Simulation summary

LC-ωPBE-D3(BJ)/SMD//B3LYP-D4 run on silicon–hydrogen bond scission in Si(OH)3-H on reaction with OH⁻ under aqueous conditions, extra explicit waters: 3, etchant: 1 M, mechanism: associative (remark: this method missed its lab check; the change with temperature is unreliable) finished: log10 of the Eyring rate constant per bond (s⁻¹) at 80 °C and 1 M etchant = 3.7
r²SCAN run on cubic BAs (F-43m), interstitial H finished: number of unpaired spins in charge state +1 = 0.0, number of unpaired spins in charge state 0 = 1, number of unpaired spins in charge state -1 = 0.0, local magnetic moment on the H atom in charge state 0, within its PAW sphere = 0.01 Bohr magnetons
r2SCAN+rVV10 run on amorphous InGaZnO4 with a surface OH density of 6.9 nm⁻², surface O atom (bonded to H and 2 Zn; accepting an H bond from O, donating an H bond to S; 0.7 Å below the adsorbate-free surface's top heavy atom) beside reacted H2S (split into SH (on Zn) and H (on O)), surface concentration Γ = 0.86 nm⁻² (remark: one small patch, and a learned potential made the glass; the surface is metastable, as it has a lower form; other products may be lower) finished: d_O-H = 0.98 Å, length of the shortest oxygen–zinc bond = 1.98 Å, distance from O to its farthest bonded Zn neighbor = 2.00 Å, r(H···S) as hydrogen-bond donor = 2.19 Å, accepted H-bond length (H···acceptor, O donor) = 1.56 Å
rev-vdW-DF2 run on the reaction Ni(CO)4* → Ni(CO)3* + CO* on Ni/Si-terminated NiSi(111) (remark: this method missed its lab check) finished: energy barrier for the surface reaction from the adsorbed initial state = 0.22 eV, Ea,app (from the gas-phase reactant) = -0.93 eV
CCSD(T)-corrected RPA+rSE//r2SCAN+rVV10 run on HfCl4 adsorbed on bare α-quartz SiO2(0001) with siloxane-bridge termination, non-dissociative adsorption, θ = 0.70 nm⁻² (remark: not checked against measurements) finished: adsorption energy, negative when adsorption is favourable = -0.35 eV
r2SCAN + transition-state theory with a kT/h prefactor run on O vacancy close to the SiO2/GaN interface for the two polar orientations of GaN, 0.7 Å into the amorphous SiO2 from interface 1, the Ga face, (0001), of GaN against SiO2, total charge +2, reaction: H in the O vacancy + H on a nearby anion → the vacancy + H2 (remark: one path at one site in one model; not checked against measurements) finished: log10 kr (s⁻¹, ZPE-corrected, T = 125 °C) = 0.0, log10 kr (s⁻¹, ZPE-corrected, T = 400 °C) = 5.5
r²SCAN run on Ca-Ni-Sn compound CaNi4Sn2 (I4/mcm, no. 140) finished: length of lattice vector a = 7.646 Å, lattice parameter c = 7.783 Å
HSE06 on r2SCAN geometries run on amorphous Ga-Zn oxide (Ga:Zn = 1:1), O atom (of those within 4 Å) whose 1s level changes most at an O vacancy holding one H (charge -1; with two electrons trapped on metals) (remark: such values missed their lab check; a learned potential made the glass; most sites are probably less stable than at charge +1) finished: ¹⁷O NMR quadrupolar coupling magnitude abs(C_Q), averaged over 6 sites = 4.42 MHz, minimum magnitude of the ¹⁷O quadrupolar coupling constant C_Q over 6 sites = 1.81 MHz, max abs(C_Q) of ¹⁷O over 6 sites = 5.42 MHz, variability (1 SD) in the magnitude of the ¹⁷O QCC (C_Q) across 6 sites = 1.34 MHz
HSE06 on r2SCAN+rVV10 geometries run on vacuum-separated Hf0.5Zr0.5O2 (001) slab containing 6 cation planes and constructed from the non-centrosymmetric orthorhombic structure (space group Pca2_1), polar axis c, Hf and Zr in alternate planes, with 1 × (O²⁻ added on the positive face and O²⁻ taken off on the negative face) per 26 Å² cell, faces named by its polarization as cut (remark: not checked against measurements; the film left that phase as it relaxed, and what it became depends on the search) finished: surface excess energy per unit area relative to the parent crystal, averaged over both sides = 1.309 J m-2, excess energy over the monoclinic bulk crystal (space group P21/c) = 427.2 meV per cation, vacuum level step across the film (positive-polarization side minus negative-polarization side) = 0.00 eV
r²SCAN run on Hf adatom on the Al-terminated D0_22-Al3Hf(112) surface, surface atoms displaced to the lowest-energy structure found in the as-cut cell (remark: this method missed its lab check on pure metals' adatoms; its lowest form is Hf on Al's site plus Al adatom; a lower path may exist; no saddle was resolved above the path's highest minimum; the saddle point is unconfirmed; uses lower magnetic states in which it wasn't relaxed) finished: energy of the saddle point for diffusion perpendicular to [11-1] with respect to the unreconstructed defect = 0.53 eV
scalar-relativistic ωB97M-V run on Os–Au pair (neutral atoms, isolated), lowest-energy state found, with respect to the isolated atoms (remark: not checked against measurements) finished: pair interaction energy at an interatomic distance of 1 Å = 324.2 eV, pair interaction energy at an interatomic distance of 1.1 Å = 200.8 eV
r2SCAN+rVV10 run on a-Si3N4 with 4.3 NH2/nm² and 4.3 NH/nm², reaction Ru(chd)(CO)3 → RuC9H8O3(NH2)* (in which the surface's Si-N bond parts, with what it took from the surface in brackets; Ru(chd)(CO)3 = tricarbonyl(1,3-cyclohexadiene)ruthenium) at a full inhibitor layer of acetylacetone (enol) (bound by Hacac + NH2* → C5H7O2* + NH3; 3.4 per nm²), less one molecule per cell,, A = 1.16 nm² per cell (remark: one patch of a glass that a learned potential made; the slab has a lower form) finished: reacting O-Si distance at the transition state = 1.74 Å, reacting C-N distance at the transition state = 1.33 Å, reacting Si-N distance at the transition state = 2.38 Å
RPBE//rev-vdW-DF2 run on SiHCH3(a) → SiCH3(a) + H(a) on the Mo(110) facet (remark: the saddle is mainly another motion than the bond's breaking) finished: energy barrier for the surface reaction from the adsorbed initial state = 0.26 eV
HSE06 run on zinc oxide (ZnO), In-vacancy pair (In_Zn–V_Zn), charge 0, spin 1/2, about C1 symmetry, nucleus: Zn with 4 O at 1.94 to 2.00 Å, 2.0 Å from the atom with the most spin (remark: the isotropic part lacks core polarization) finished: a_iso(⁶⁷Zn) = -18.9 MHz, b(⁶⁷Zn) (hyperfine convention A∥ = a + 2b) = -1.74 MHz
r2SCAN+rVV10 with HSE06 band edges run on AlSb (F-43m), Ni on Al's site (remark: a further charge may be stable; this method missed its lab check) finished: highest stable defect charge state = 0.00 e, minimum stable charge state = -2 e
r2SCAN+rVV10//rev-vdW-DF2 run on dissociation of adsorbed Al(C2H5)2(CH3) into adsorbed Al(C2H5)(CH3) and C2H5 on the Al-terminated Al3Ta(110) surface (remark: the same calculation in rev-vdW-DF2 missed its lab check) finished: energy barrier for the surface reaction from the adsorbed initial state = 0.31 eV, Ea,app (from the gas-phase reactant) = -1.24 eV